Calculated properties

- elementary step Mo(NH3)(CO)3* → Mo(CO)3* + NH3* on the Mo/N termination of β-Mo2N(001): rev-vdW-DF2 length of the breaking Mo-N bond in the transition state 2.71 Å, modulus of the imaginary harmonic frequency of the transition structure on a rigid slab 159 cm^-1, net charge on the adsorbate at the saddle point (Bader partitioning) -1.68 e, zero-point energy contribution to the forward activation barrier -0.06 eV